r²SCAN+rVV10 predicts that the reaction RuO4 → RuO4* (with its Ru=O added across a bond of the surface's Si, which opens) on amorphous SiO$_{2}$ with a surface F density of 4.1 nm⁻² (lateral cell area: 1.45 nm²) (remark: an unconfirmed saddle; one patch of a glass that a learned potential made; the slab has a lower form) has a d$_{TS}$(Ru–O) of the bond formed in the reaction of 2.04 Å, a d$_{TS}$(O–Si) of the bond formed in the reaction of 1.68 Å, an O–Si separation at the saddle point for the bond that breaks of 2.20 Å and a lower bound on the magnitude of the imaginary vibrational frequency at the transition state of 25 cm⁻¹.
HSE06 on r²SCAN geometries predicts that an In atom (bonded to 6 O at 2.11 to 2.28 Å) in underdense amorphous InGaZnO$_{4}$ of density 5.24 g/cm³ (defect-free, melt-quenched sample 8) (remark: such values missed their lab check, which had only other elements; a learned potential made the glass) has a ¹¹⁵In quadrupolar coupling constant C_Q of -156 MHz.